Simulation summary

orthorhombic lithium tantalate in Pnma was studied in DFT (r2SCAN) (remark: has imaginary modes; without LO-TO splitting), where its highest optical phonon frequency at Γ equals 830 1/cm.

Within r²SCAN+rVV10, monoclinic Sn$_2$TeSe$_6$ in C2/m (remark: without LO-TO splitting) is found to have a highest optical phonon frequency at Γ of 246 1/cm.

orthorhombic Sr$_2$ZrSe$_4$ in Pbam was studied in r²SCAN+rVV10 (remark: has imaginary modes; without LO-TO splitting), where its highest optical phonon frequency at Γ equals 250 1/cm.

the barium scandium aluminum sulfide Ba₂ScAlS₅ in Cmc2₁, no. 36 was studied in r²SCAN+rVV10 (remark: without LO-TO splitting), where its highest optical phonon frequency at Γ equals 505 1/cm.

trigonal chromium(III) selenide in P-31c was studied in DFT (r2SCAN) (remark: without LO-TO splitting), where its highest optical phonon frequency at Γ equals 287 1/cm.

Within r²SCAN+rVV10, rhombohedral ordered GeTe$_{0.5}$Se$_{0.5}$ in R3m (remark: without LO-TO splitting) is found to have a highest optical phonon frequency at Γ of 219 1/cm.

Within DFT (r2SCAN), monoclinic SrHf(PO$_4$)$_2$ in C2/c (remark: without LO-TO splitting) is found to have a highest optical phonon frequency at Γ of 1204 1/cm.

cubic Ba$_2$PtZrO$_6$ in Fm-3m was studied in DFT (r2SCAN) (remark: without LO-TO splitting), where its highest optical phonon frequency at Γ equals 778 1/cm.

Within r²SCAN+rVV10, rhombohedral RbBiS$_2$ in R-3m (remark: without LO-TO splitting) is found to have a highest optical phonon frequency at Γ of 257 1/cm.

tetragonal BaSm$_2$PtO$_5$ in P4/mbm was studied in DFT (r2SCAN) (remark: without LO-TO splitting), where its highest optical phonon frequency at Γ equals 728 1/cm.

Within r²SCAN+U, monoclinic FePO$_4$·H$_2$O in C2/c (remark: without LO-TO splitting) is found to have a highest optical phonon frequency at Γ of 2918 1/cm.

HoP5 in P21/m was studied in DFT (r2SCAN) (remark: without LO-TO splitting), where its highest optical phonon frequency at Γ equals 508 1/cm.